Simulation summary

With transition-state theory on rev-vdW-DF2//r²SCAN+rVV10, we obtain for bis(ethylcyclopentadienyl)ruthenium adsorbed on a full inhibitor layer of aniline (bound by aniline → C6H6N* + ½ H2; 2.0 per nm²) on bare (110) face of tungsten (in-plane cell area 1.48 nm², pressure of the gas 10 Pa) (remark: not checked against measurements; with estimated vibrations) a log10 of the equilibrium fractional coverage by the intact molecule at 250 °C, ignoring reactions of -6.0.

Calculations on the gas-phase ligand exchange SiHCl3 + Si2H6 → SiH2Cl2 + SiH3SiH2Cl with transition-state theory with Eckart tunneling on r²SCAN-D4//ωB97X-D3(BJ) (remark: not checked against measurements) yield a log10 rate constant (cm3 molecule-1 s-1, 100 °C, high-P limit) of -38.3, a log10 rate constant (cm3 molecule-1 s-1, 200 °C, high-P limit) of -33.1, a log10 rate constant (cm3 molecule-1 s-1, 300 °C, high-P limit) of -29.7 and a log10 rate constant (cm3 molecule-1 s-1, 400 °C, high-P limit) of -27.3.

With transition-state theory with Eckart tunneling on ωB97M-V//ωB97X-D3(BJ), we obtain for the gas-phase oxidative addition Rh(hfac)(CO)2 + SiH4 → RhH(SiH3)(hfac)(CO)2 (hfac: hexafluoroacetylacetonate) (remark: this method missed its lab check on rates; may be far slower at low pressure) a log10 rate constant (cm3 molecule-1 s-1, 100 °C, high-P limit) of -20.2, a log10 rate constant (cm3 molecule-1 s-1, 200 °C, high-P limit) of -18.7, a log10 rate constant (cm3 molecule-1 s-1, 300 °C, high-P limit) of -17.7 and a log10 rate constant (cm3 molecule-1 s-1, 400 °C, high-P limit) of -16.9.

Calculations on adsorbed SiI2OH on silicon-terminated MoSi2(10-11) (hexagonal polymorph) with rev-vdW-DF2 yield a net Bader charge of the adsorbate of -0.54 e, a change in work function due to adsorption of one adsorbate per 1.07 nm² of -0.17 eV and a top harmonic vibrational frequency of the adsorbed species of 3529 cm⁻¹.

Calculations on a C atom (in C12H11Mo; bonded to H, 2 C and Mo, and to Mo of the surface; C-C 1.43 to 1.45 Å, C-Mo 2.22 Å, C-surface Mo 2.35 Å) of reacted Mo(C6H6)2 (split into C12H11Mo (on Mo) and H (on Mo)) on adsorbate-free Mo (110) facet (coverage = 0.89/nm2) with r²SCAN on r²SCAN+rVV10 geometries (remark: other products may be lower) yield a ground-state Bader charge of C of -0.38 e, a QTAIM charge of C in the presence of the core hole, including the hole's charge of -1.29 e and an adsorbate Bader electron gain in the core-hole state (overstates charge transfer) of 0.86.

With RPBE on r²SCAN geometries, we obtain for an excess Al atom in non-crystalline Ru72B28 (geometry-optimized from the largest cavities, site average) (remark: not checked against measurements; a learned potential made the glass; other atoms move most in some hops) a solution energy at the transition state of the lowest-barrier hop (bulk Al reference) of 1.57 eV.

With scalar-relativistic LDA, we obtain for the isolated neutral Fe–Sb diatomic system (lowest potential curve found, separated-atom asymptote set to zero) (remark: not checked against measurements) an E_int at R = 0.7 Å of 625.4 eV, an E_int at R = 0.8 Å of 384.1 eV, an E_int at R = 0.9 Å of 244.3 eV, an E_int at R = 1 Å of 156.6 eV, an E_int at R = 1.1 Å of 98.87 eV and an E_int at R = 1.2 Å of 61.99 eV.

With r²SCAN+rVV10, we obtain for a C atom (in C9H15Pt; bonded to 3 H and Pt; one of 3 alike) of the adsorbed product of the step Pt(MeCp)Me3 → C9H15Pt* + H* (Pt(MeCp)Me3 dissociates at a C-H bond of the ring's methyl) on adsorbate-free Ru (0001) facet (coverage = 0.99/nm2) (remark: the product may have lower forms) a C-H bond distance of 1.09 Å, a C-Pt bond distance of 2.04 Å and a height relative to the topmost heavy atom of the surface before adsorption of 5.5 Å.